Formula	Space group	Method	Result
tetragonal Sr2LaNbO6	P4/mmm	DFT (PBE)	ΔEf -2.69 eV/atom
cubic Sc2AuSn	F-43m	DFT (r2SCAN)	mass per unit volume 7.982 g cm⁻³; nearest-neighbor distance averaged over all atoms 3.015 Å; unit-cell edge length a 6.962 Å; average distance from the Sc site to its 8 nearest neighbors 3.015 Å